Computed values

crystal; space group; case; expt.; functional; remark; result
Ti6C5F; C2/m; O_C (site 2 of 3), 1 of 20 replaced; -; r2SCAN; -; "lattice parameter a 5.366 Å; unit-cell edge length b 9.255 Å; unit-cell parameter c 5.338 Å; average bond length at the dopant site (6 nearest neighbors) 2.201 Å; relative change in volume per atom -0.124 %"
trirutile Ta2VO6; -; Cl_O (site 2 of 2), 1 of 24 replaced; -; r2SCAN; not the ground state; "lattice parameter a 4.824 Å; unit-cell parameter c 9.144 Å; average bond length at the dopant site (3 nearest neighbors) 2.400 Å; relative change in volume per atom 2.530 %"
Rh5Ni4; I4/mmm; -; -; r2SCAN; -; "lattice parameter a 7.856 Å; unit-cell parameter c 3.675 Å; crystal density 10.97 g/cm³; mean nearest-neighbor separation 2.592 Å; shortest interatomic distance d_min 2.590 Å"
Cu3BiSe4; Pmm2; -; -; r2SCAN; -; "lattice parameter a 4.040 Å; unit-cell edge length b 8.233 Å; unit-cell parameter c 5.638 Å; crystal density 6.336 g/cm³; mean nearest-neighbor separation 2.437 Å; mean nearest-neighbour (NN) distance of bismuth for a coordination number of 4 2.799 Å"
Sc2S2Se; Immm; Ti substituting for Sc, 1 in 18; -; HSE06; -; "lattice parameter a 3.752 Å; unit-cell edge length b 5.089 Å; unit-cell parameter c 11.88 Å; average bond length at the dopant site (6 nearest neighbors) 2.560 Å; relative change in volume per atom -0.571 %"
SrBi2O4; C2/m; Mg_Bi (site 2 of 2), 1 of 8 replaced; -; r2SCAN+D3(BJ); -; "lattice parameter a 18.56 Å; unit-cell edge length b 4.282 Å; unit-cell parameter c 6.099 Å; average bond length at the dopant site (4 nearest neighbors) 2.035 Å; relative change in volume per atom -4.137 %"
YSI; Pmmn; -; YSI (hexagonal): density 4.03 g/cm³ (X-ray density); HSE06+D3; -; "lattice parameter a 4.173 Å; unit-cell edge length b 5.316 Å; unit-cell parameter c 9.475 Å; crystal density 3.917 g/cm³; mean nearest-neighbor separation 2.813 Å; average interlayer spacing 9.476 Å"
Mg2YSi2; P2/m; Sb_Si, 1 of 12 replaced; -; r2SCAN; -; "lattice parameter a 4.205 Å; unit-cell edge length b 4.195 Å; unit-cell parameter c 5.817 Å; d_avg (doped site to nearest atom) 2.494 Å; relative change in volume per atom 2.128 %"
PbTe2; Pa-3; -; -; r2SCAN; -; lattice parameter a 7.744 Å
ordered Ge0.25Si0.75; P-4m2; Co_Si (site 3 of 4), 1 of 24 replaced; -; r2SCAN; -; "lattice parameter a 3.888 Å; unit-cell parameter c 10.87 Å; average bond length at the dopant site (4 nearest neighbors) 2.259 Å; relative change in volume per atom -0.964 %"
PtV2Se6; C2/m; -; -; r2SCAN+D3(BJ); -; "lattice parameter a 13.03 Å; unit-cell edge length b 3.494 Å; unit-cell parameter c 8.428 Å; crystal density 6.879 g/cm³; mean nearest-neighbor separation 2.470 Å; lattice angle β of the conventional cell 104.1 deg"
Zn2InAl3O8; R-3m; -; -; r2SCAN; -; "lattice parameter a 5.785 Å; unit-cell parameter c 14.82 Å"
YCu3O4; Pm-3n; P_O, 1 of 16 replaced; -; r2SCAN; -; "lattice parameter a 5.662 Å; average bond length at the dopant site (3 nearest neighbors) 2.159 Å; relative change in volume per atom 3.863 %"
TiGeO4; Pmmm; Ga_Ti (site 1 of 2), 1 of 8 replaced; -; r2SCAN; -; "lattice parameter a 2.902 Å; unit-cell edge length b 6.391 Å; unit-cell parameter c 6.394 Å; average bond length at the dopant site (6 nearest neighbors) 1.952 Å; relative change in volume per atom -0.061 %"
Ti3NbCo8; Cm; -; -; r2SCAN; -; "lattice parameter a 8.086 Å; unit-cell edge length b 4.668 Å; unit-cell parameter c 8.088 Å"
Ba2LaTaO6; R-3; Cs_Ba, doped with 7.14% cesium; -; r2SCAN; -; "lattice parameter a 6.156 Å; unit-cell parameter c 14.88 Å; average bond length at the dopant site (3 nearest neighbors) 3.039 Å; relative change in volume per atom 0.517 %"
YPd3Ga4; P4/mmm; Zn substituting for Ga, 1 in 16; -; r2SCAN; -; "lattice parameter a 4.101 Å; unit-cell parameter c 8.584 Å; average bond length at the dopant site (4 nearest neighbors) 2.559 Å; relative change in volume per atom -0.069 %"
BaIr2Sn2; I4/mmm; -; -; r2SCAN; -; "lattice parameter a 4.479 Å; unit-cell parameter c 12.01 Å; crystal density 10.47 g/cm³; mean nearest-neighbor separation 2.812 Å; shortest interatomic distance d_min 2.624 Å"
NbRhCo4; F-43m; Cu_Co, 1 of 16 replaced; -; r2SCAN; -; "lattice parameter a 6.675 Å; average bond length at the dopant site (6 nearest neighbors) 2.385 Å; relative change in volume per atom 0.075 %"
ScTiNi; P-62m; Hf_Ti, 1 of 9 replaced; -; r2SCAN; -; "lattice parameter a 6.340 Å; unit-cell parameter c 4.389 Å; average bond length at the dopant site (2 nearest neighbors) 2.487 Å; relative change in volume per atom 1.222 %"
Sc5InGaN7; R3m; -; -; r2SCAN; -; "lattice parameter a 3.184 Å; unit-cell parameter c 54.28 Å"
K2Mo3As3; P-6m2; W substituting for Mo (site 2 of 2), 1 in 12; -; r2SCAN; -; "lattice parameter a 10.18 Å; unit-cell parameter c 4.436 Å; average bond length at the dopant site (10 nearest neighbors) 2.695 Å; relative change in volume per atom 0.024 %"
CsMnO6At; P312; -; -; r2SCAN; -; "lattice parameter a 5.185 Å; unit-cell parameter c 6.841 Å"
La3BiTe2; C2/m; -; -; r2SCAN; -; "lattice parameter a 8.031 Å; unit-cell edge length b 13.87 Å; unit-cell parameter c 4.642 Å; crystal density 6.935 g/cm³; mean nearest-neighbor separation 3.274 Å; mean nearest-neighbour (NN) distance of lanthanum for a coordination number of 6 3.276 Å"